When CHCHCHCCCHO adsorbed on Ru(10-11) is calculated with rev-vdW-DF2, the net Bader charge on the adsorbate is -1.25 e, the work function change on adsorption (one adsorbate per 0.93 nm²) is -0.71 eV and the highest harmonic wavenumber of the adsorbate is 3049 cm-1.